{"compound": "BaMg2Ag4", "space_group": "I4/mmm", "method": "r²SCAN", "G-modulus [GPa]": 21, "Young's modulus of elasticity [GPa]": 55}
{"compound": "hexagonal ruthenium monoboride", "space_group": "No. 187", "system": "(11-22) surface", "method": "r²SCAN", "E_surf [J m-2]": 2.89}
{"compound": "tetragonal BaSr2BiF4", "space_group": "No. 123", "method": "r²SCAN", "reflectance contrast between polarisations at 633 nm [points]": 70, "mean imaginary relative permittivity ε″ due to interband transitions in the 800–2500 nm range": 0.1, "volume-normalized absorption cross-section of a small spherical particle in water, averaged over λ = 700–1350 nm [μm² per μm³]": 41.4, "volume-normalized absorption cross-section of a small spherical particle in water, averaged over λ = 400–700 nm [μm² per μm³]": 4.1}
{"compound": "GdCuO2", "space_group": "R-3m", "system": "U: 5, valence: 3", "method": "r²SCAN+U, with Gd³⁺ and U = 5 eV", "position of the highest occupied 4f level (r2SCAN+U) [eV]": -6.1, "lowest empty 4f level in r2SCAN+U [eV]": 5.7}